1. Hf4C3N [Pm-3m]: r²SCAN crystallographic density D_x 12.93 g/cm³, average nearest-neighbor distance ⟨d_NN⟩ 2.306 Å, lattice constant a 4.612 Å, avg. NN distance at the Hf site (6 neighbors) 2.306 Å